Computed values

crystal	system	theory	remark	result
a Ge dangling bond (backed by two Ge and one Si) near the interface of SiO2 on relaxed Si0.25Ge0.75(001)	0.5 Å into the Si0.25Ge0.75 from interface 2, total charge 0, reaction: Ge• + H2O → Ge-OH + H	r²SCAN	one path at one site in one model; the released atom ends up bonded, not free; an end point may not be fully relaxed; more than one step, with one saddle converged; the path dips below its end; only H's modes are counted; not checked against measurements	change in forward barrier height due to zero-point energy, for hydrogen -0.215 eV; zero-point vibrational energy (ZPVE) correction to the forward barrier height, deuterium case -0.152 eV; change in reverse barrier height due to zero-point energy, H case -0.030 eV; ΔZPE of the reverse barrier with deuterium -0.021 eV; change in reaction energy due to zero-point energy, for hydrogen -0.185 eV; zero-point vibrational energy (ZPVE) correction to the energy of reaction, deuterium case -0.131 eV
a regular Si-O bond near the interface of SiO2 on the polar faces of Al0.25Ga0.75N	1.6 Å into the amorphous SiO2 from interface 1, the metal face, (0001), of Al0.25Ga0.75N against SiO2, total charge 0, reaction: Si-O + HF → Si-F + H-O	r²SCAN	one path at one site in one model; may include a change elsewhere in the stack; only H's modes are counted, with one too many at the saddle; not checked against measurements	change in forward barrier height due to zero-point energy, for hydrogen 0.050 eV; zero-point vibrational energy (ZPVE) correction to the forward barrier height, deuterium case 0.035 eV; change in reverse barrier height due to zero-point energy, H case -0.033 eV; ΔZPE of the reverse barrier with deuterium -0.024 eV; change in reaction energy due to zero-point energy, for hydrogen 0.083 eV; zero-point vibrational energy (ZPVE) correction to the energy of reaction, deuterium case 0.059 eV
near-interface trivalent germanium (two Ge back bonds, one O back bond), GeO2 on Ge(001)	0.9 Å into the Ge from interface 1, total charge 0, reaction: Ge• + NH3 → Ge-NH2 + H	r²SCAN	one path at one site in one model; the bonds that change differ from those named; the released atom ends up bonded, not free; only H's modes are counted; not checked against measurements	change in forward barrier height due to zero-point energy, for hydrogen -0.199 eV; zero-point vibrational energy (ZPVE) correction to the forward barrier height, deuterium case -0.141 eV; change in reverse barrier height due to zero-point energy, H case -0.065 eV; ΔZPE of the reverse barrier with deuterium -0.046 eV; change in reaction energy due to zero-point energy, for hydrogen -0.134 eV; zero-point vibrational energy (ZPVE) correction to the energy of reaction, deuterium case -0.095 eV
a regular Si-Si bond near the interface of SiO2 on Si0.5Ge0.5(001) strained to Si	1.6 Å into the Si0.5Ge0.5 from interface 1, total charge 0, reaction: Si-Si + HCl → Si-Cl + H-Si	r²SCAN	one path at one site in one model; more than one step, with one saddle converged; only H's modes are counted; not checked against measurements	change in forward barrier height due to zero-point energy, for hydrogen -0.090 eV; zero-point vibrational energy (ZPVE) correction to the forward barrier height, deuterium case -0.064 eV; change in reverse barrier height due to zero-point energy, H case -0.096 eV; ΔZPE of the reverse barrier with deuterium -0.068 eV; change in reaction energy due to zero-point energy, for hydrogen 0.006 eV; zero-point vibrational energy (ZPVE) correction to the energy of reaction, deuterium case 0.004 eV
fragmentation of surface-bound CHCHCHCCCH into surface-bound CHCHCHCC and CH on the silicon-terminated (10-11) face of MoSi2 in its hexagonal form	-	rev-vdW-DF2	-	zero-point energy correction to the forward activation energy -0.09 eV
Si-centred dangling bond with mixed Si₂Ge back-bonding in HfO2/SiO2/Si0.75Ge0.25(001) strained to Si	0.4 Å into the Si0.75Ge0.25 from interface 1, the upper (001) face of Si0.75Ge0.25 against SiO2, total charge -1, reaction: Si-H + H in a bond of the channel → bare Si + H2	r²SCAN	one path at one site in one model; the bonds that change differ from those named; only H's modes are counted; the same calculation in HSE06 missed its lab check	change in forward barrier height due to zero-point energy, for hydrogen -0.129 eV; zero-point vibrational energy (ZPVE) correction to the forward barrier height, deuterium case -0.091 eV; change in reverse barrier height due to zero-point energy, H case -0.091 eV; ΔZPE of the reverse barrier with deuterium -0.064 eV; change in reaction energy due to zero-point energy, for hydrogen -0.038 eV; zero-point vibrational energy (ZPVE) correction to the energy of reaction, deuterium case -0.027 eV